Crystal  Space group  Theory  Compression modulus [GPa]
PmSmMgSiO₆  P2₁  r²SCAN  176